DFT results

When the reaction O-H* + O-La(C5H5)2* → (O)2La(C5H5)* + CpH (later ligand exchange; following O-H* + LaCp3 → O-La(C5H5)2* + CpH; the grafted La is bonded to one O and two OH of the surface) on OH-terminated amorphous SiO2 (4.1 OH nm⁻²) (1.45 nm² cell) is calculated with transition-state theory on HSE06-D3(BJ)//r2SCAN+rVV10 (remark: r2SCAN+rVV10 missed its lab check on barriers; a higher saddle may lie on the way; one patch of a glass that a learned potential made), the log₁₀ k at 100 °C (barrier crossing, k in s⁻¹) is 2.9, the log₁₀ k at 200 °C (barrier crossing, k in s⁻¹) is 5.0, the log₁₀ k at 300 °C (barrier crossing, k in s⁻¹) is 6.3 and the log₁₀ k at 400 °C (barrier crossing, k in s⁻¹) is 7.3.

When vanadium (V, which isn't a vacancy) on Hf's site in monoclinic HfO2 (P21/c) (charge 0, spin 1/2, about C1 symmetry, nucleus: O with 1 V at 2.08 Å and 3 Hf at 2.15 to 2.25 Å, 2.08 Å from the atom with the most spin) is calculated with DD-PBE0 on HSE06 geometries, the isotropic part of the ¹⁷O hyperfine tensor is 2.79 MHz, the ¹⁷O dipolar hyperfine coupling T (A∥ = a_iso + 2T) is 2.01 MHz, the ¹⁷O quadrupole coupling constant is -1.88 MHz and the spin density integrated over the atom's Voronoi cell is -0.004 electrons.